Computed values

HSE06 predicts that Ge-site Ag (Ag_Ge) in rutile GeO₂ (P4₂/mnm) (charge 0, spin 1/2, about D2h symmetry, nucleus: Ag with 6 O at 1.96 to 2.05 Å, part of the defect and with the most spin) (remark: transition-metal guests' couplings missed their lab check; the orbital term is left out, and may be large) has an axial ¹⁰⁷Ag hyperfine coupling b (A∥ = a + 2b) of -29.3 MHz.
PBEsol on HSE06 geometries gives Ag on Al's site in wurtzite AlN (P63mc) (charge +1, spin 3/2, about C3v symmetry, nucleus: Ag with 4 N at 2.12 to 2.13 Å, part of the defect and with the most spin) (remark: transition-metal guests' couplings missed their lab check; the orbital term is left out, and may be large) an axial ¹⁰⁷Ag hyperfine coupling b (A∥ = a + 2b) of 0.56 MHz.
HSE06 gives Si-site Ag (Ag_Si) in 4H-SiC (4H polytype, charge +1, spin 1, on the hexagonal site of Si, about C1 symmetry, nucleus: Ag with 4 C at 2.12 to 2.15 Å, part of the defect, 2.14 Å from the atom with the most spin) (remark: transition-metal guests' couplings missed their lab check; the orbital term is left out, and may be large) an axial ¹⁰⁷Ag hyperfine coupling b (A∥ = a + 2b) of 11.0 MHz.
r2SCAN on HSE06 geometries predicts that Ag on Si's site in zinc-blende SiGe (F-43m) (an ordered alloy, charge -1, spin 1, about C3v symmetry, nucleus: Ag with 4 Ge at 2.44 to 2.51 Å, part of the defect and with the most spin) (remark: transition-metal guests' couplings missed their lab check; the ground state is unsure; the orbital term is left out, and may be large) has an axial ¹⁰⁷Ag hyperfine coupling b (A∥ = a + 2b) of 7.05 MHz.
HSE06 predicts that interstitial Ag in alpha-Al2O3 (R-3c) (charge 0, spin 1/2, about C3 symmetry, nucleus: Ag with 2 Al at 2.17 to 2.41 Å and 6 O at 2.22 to 2.27 Å, part of the defect, 2.17 Å from the atom with the most spin) (remark: transition-metal guests' couplings missed their lab check; this charge is never the stable one) has an axial ¹⁰⁷Ag hyperfine coupling b (A∥ = a + 2b) of -21.7 MHz.